Calculated properties

| compound | system | theory | remark | principal ²⁷Al hyperfine coupling of smallest magnitude [MHz] | principal ²⁷Al hyperfine coupling of second-largest magnitude [MHz] | aluminum-27 A-tensor principal value with the largest magnitude [MHz] |
|---|---|---|---|---|---|---|
| wurtzite AlN | Zn–Hf defect pair (Zn_{Al}–Hf_{Al}), charge +1, spin 1/2, about Cs symmetry, nucleus: Al with 4 N at 1.87 to 1.90 Å, 1.9 Å from the atom with the most spin, mean of 2 alike | HSE06 hybrid DFT | the isotropic part lacks core polarization | -21.9 | -24.5 | -25.2 |